DFT results

Al3NP2 (space group P3m1), neutral Al vacancy (site 6 of 6), 48-atom cell; DFT-PBEsol (remark: doubtful: the moment doesn't fit the electron count, so bands are partly filled on this k-mesh); total spin moment m$_s$ of the cell: 1.833 μB; largest local spin magnetic moment μ$_{spin}$: 0.353 μB
ZrSrO$_3$ (space group Pnma, No. 62), $\mathrm{Mo_{Zr}}$, dopant: Mo, 25%; r²SCAN+SOC; total spin moment m$_s$ of the cell: 1.995 μB; largest local spin magnetic moment μ$_{spin}$: 1.579 μB; maximum absolute m$_{orb}$ over all atomic sites: 0.129 μB
Al$_2$CoS$_4$ (space group I4$_1$/amd, No. 141), $\mathrm{P_{S}}$, 1 in every 16 substituted; DFT-PBEsol (remark: not the ground state; doubtful: it relaxed to a cell whose proportions differ from the given one's by over 8%); total spin moment m$_s$ of the cell: 10.89 μB; largest local spin magnetic moment μ$_{spin}$: 2.098 μB
titanite-type TaAlCaO$_5$, $\mathrm{Ge_{Al}}$, 1 in every 4 substituted; DFT (r2SCAN); total spin moment m$_s$ of the cell: 0.999 μB; largest local spin magnetic moment μ$_{spin}$: 0.202 μB
chalcopyrite CuGaSe2 (space group I-42d), Mo substituting for Ga, 1 in 8; DFT-PBEsol; total spin moment m$_s$ of the cell: 1.073 μB; largest local spin magnetic moment μ$_{spin}$: 0.781 μB
Zn$_8$S$_7$Se (space group P-4m2, No. 115), $\mathrm{In_{Zn}}$ (site 3 of 4), dopant: In, 6.25%; BEEF-vdW (remark: doubtful: the moment doesn't fit the electron count, so bands are partly filled on this k-mesh); total spin moment m$_s$ of the cell: 0.750 μB; largest local spin magnetic moment μ$_{spin}$: 0.200 μB
Bi$_2$SrO$_6$ (space group P-31m, No. 162), $\mathrm{Ru_{Bi}}$, 1 in every 6 substituted; DFT (r2SCAN); total spin moment m$_s$ of the cell: 3 μB
Ga2SeS, As substituting for S in a sheet, 1 in 8; DFT (r2SCAN); total spin moment m$_s$ of the cell: 1 μB; largest local spin magnetic moment μ$_{spin}$: 0.270 μB
VSe (space group Cmcm, No. 63), $\mathrm{Nb_{V}}$, 1 in every 16 substituted; HLE16; total spin moment m$_s$ of the cell: 0.004 μB; largest local spin magnetic moment μ$_{spin}$: 2.956 μB
W$_2$CuLaO$_8$ (space group P-1, No. 2), $\mathrm{N_{O}}$ (site 7 of 8), 1 in every 16 substituted; DFT-PBEsol; total spin moment m$_s$ of the cell: 1 μB; largest local spin magnetic moment μ$_{spin}$: 0.274 μB
Ba$_2$PI (space group R-3m, No. 166), $\mathrm{V_{Ba}}^{0}$, cell size N$_{atoms}$ = 28; r²SCAN+D4; total spin moment m$_s$ of the cell: 2 μB; largest local spin magnetic moment μ$_{spin}$: 0.474 μB
CrLa$_2$O$_6$ (space group C2/c, No. 15), $\mathrm{F_{O}}$ (site 3 of 3), 1 in every 24 substituted; optB88-vdW; total spin moment m$_s$ of the cell: 1 μB; largest local spin magnetic moment μ$_{spin}$: 0.717 μB
Zr$_2$N$_2$O (space group I4/mmm, No. 139), $\mathrm{Zr_{i}}^{0}$, cell size N$_{atoms}$ = 25; optPBE-vdW (remark: doubtful: the moment doesn't fit the electron count, so bands are partly filled on this k-mesh); total spin moment m$_s$ of the cell: 1.778 μB; largest local spin magnetic moment μ$_{spin}$: 0.675 μB
AlIn$_5$As$_3$Sb$_3$ (space group P3m1, No. 156), $\mathrm{In_{Sb}}^{0}$ (site 2 of 3), cell size N$_{atoms}$ = 36; DFT-PBEsol (remark: doubtful); total spin moment m$_s$ of the cell: 0.440 μB; largest local spin magnetic moment μ$_{spin}$: 0.062 μB
tetragonal SrTiO3 (space group I4/mcm), K substituting for Ti, 1 in 8; DFT (r2SCAN); total spin moment m$_s$ of the cell: 3 μB; largest local spin magnetic moment μ$_{spin}$: 0.395 μB
MgBa$_2$F$_6$ (space group P-3m1, No. 164), $\mathrm{O_{F}}$, 1 in every 18 substituted; DFT (r2SCAN); total spin moment m$_s$ of the cell: 1 μB; largest local spin magnetic moment μ$_{spin}$: 0.851 μB